Computed values

r2SCAN run on CeCs2F6 in Fm-3m finished: mass density = 4.15 g/cc, formation energy with respect to competing phases = 60 meV atom⁻¹, atomization energy per atom = 4.73 eV atom⁻¹
r2SCAN run on GaPd2 in I4/mmm finished: mass density = 10.76 g/cc, formation energy with respect to competing phases = 70 meV atom⁻¹, atomization energy per atom = 4.25 eV atom⁻¹, electronic density of states at the Fermi level N(EF) = 0.37 per eV per atom
r2SCAN run on Be2Co3Si in P-3m1 finished: mass density = 6.80 g/cc, formation energy with respect to competing phases = -16 meV atom⁻¹, atomization energy per atom = 4.84 eV atom⁻¹, electronic density of states at the Fermi level N(EF) = 0.24 per eV per atom
r2SCAN run on Co8Fe4Y in I4/mmm finished: mass density = 8.04 g/cc, formation energy with respect to competing phases = 75 meV atom⁻¹, atomization energy per atom = 4.76 eV atom⁻¹, electronic density of states at the Fermi level N(EF) = 0.87 per eV per atom
PBE run on Ir3Ru3SrAs4 in P-6m2 finished: mass density = 11.86 g/cc, formation energy with respect to competing phases = 102 meV atom⁻¹, atomization energy per atom = 5.41 eV atom⁻¹, electronic density of states at the Fermi level N(EF) = 0.36 per eV per atom
r2SCAN run on LiGaO2 in Pna21 finished: mass density = 4.21 g/cc, formation energy with respect to competing phases = -87 meV atom⁻¹, atomization energy per atom = 4.74 eV atom⁻¹ [observed: density 4.19 g/cm³ (orthorhombic, class 2mm)]
PBE run on IrBa3N3 in P63/m finished: mass density = 6.67 g/cc, atomization energy per atom = 4.58 eV atom⁻¹, electronic density of states at the Fermi level N(EF) = 0.66 per eV per atom
PBE run on CsVBr3 in P63/mmc finished: mass density = 4.23 g/cc, formation energy with respect to competing phases = -43 meV atom⁻¹, atomization energy per atom = 3.34 eV atom⁻¹
r2SCAN run on RhFe6P in I4/mmm finished: mass density = 7.90 g/cc, formation energy with respect to competing phases = 145 meV atom⁻¹, atomization energy per atom = 4.68 eV atom⁻¹, electronic density of states at the Fermi level N(EF) = 0.48 per eV per atom
PBE run on α-LiNH2 in I-4 finished: mass density = 1.16 g/cc, formation energy with respect to competing phases = -74 meV atom⁻¹, atomization energy per atom = 3.36 eV atom⁻¹ [observed: density 1.178 g/cm³ (290.65 K)]
optB86b-vdW run on Pb3Te2Br2 in R-3m finished: mass density = 7.08 g/cc, formation energy with respect to competing phases = 24 meV atom⁻¹
r2SCAN+rVV10 run on SnCs2I2Br4 in I4/mmm finished: mass density = 4.67 g/cc, formation energy with respect to competing phases = 8 meV atom⁻¹, atomization energy per atom = 2.86 eV atom⁻¹
r2SCAN run on TiLiBO4 in I-4 finished: mass density = 2.86 g/cc, formation energy with respect to competing phases = 80 meV atom⁻¹, atomization energy per atom = 6.21 eV atom⁻¹
r2SCAN+U run on PdCoTl2Cl6 in Fm-3m finished: mass density = 5.44 g/cc, formation energy with respect to competing phases = 55 meV atom⁻¹
r2SCAN run on BiSbO3 in R-3 finished: mass density = 7.82 g/cc, formation energy with respect to competing phases = 134 meV atom⁻¹, atomization energy per atom = 3.91 eV atom⁻¹
r2SCAN+rVV10 run on BeTe in F-43m finished: mass density = 5.06 g/cc, formation energy with respect to competing phases = -461 meV atom⁻¹, atomization energy per atom = 3.66 eV atom⁻¹ [observed: density 5.09 g/cm³, cohesive energy 661 kJ/mol (heats of formation)]
PBE run on scheelite HfGeO4 finished: mass density = 8.19 g/cc, formation energy with respect to competing phases = -8 meV atom⁻¹, atomization energy per atom = 6.31 eV atom⁻¹
r2SCAN+rVV10 run on B3O4Cl in C2 finished: mass density = 2.23 g/cc, formation energy with respect to competing phases = 22 meV atom⁻¹, atomization energy per atom = 6.28 eV atom⁻¹
r2SCAN+rVV10 run on YKCs2Br6 in P42/m finished: mass density = 4.06 g/cc, atomization energy per atom = 3.70 eV atom⁻¹
r2SCAN run on Pr2Ta2O7Cl2 in C2/m finished: mass density = 7.09 g/cc, formation energy with respect to competing phases = -17 meV atom⁻¹
r2SCAN run on WPaTlO6 in Ima2 finished: mass density = 7.29 g/cc, formation energy with respect to competing phases = 54 meV atom⁻¹, atomization energy per atom = 6.38 eV atom⁻¹
r2SCAN run on DySI in P21/c finished: mass density = 6.27 g/cc, formation energy with respect to competing phases = 77 meV atom⁻¹ [observed: DySI (hexagonal): density 5.23 g/cm³ (X-ray density)]
r2SCAN+rVV10 run on K2Cu3Cl2F6 in R-3m finished: mass density = 3.24 g/cc, formation energy with respect to competing phases = 102 meV atom⁻¹, atomization energy per atom = 3.66 eV atom⁻¹
r2SCAN run on rhodochrosite (MnCO3) in R-3c finished: mass density = 3.73 g/cc, formation energy with respect to competing phases = -87 meV atom⁻¹, atomization energy per atom = 5.61 eV atom⁻¹ [observed: density 3.7 g/cm³ (rhombohedral, single crystal)]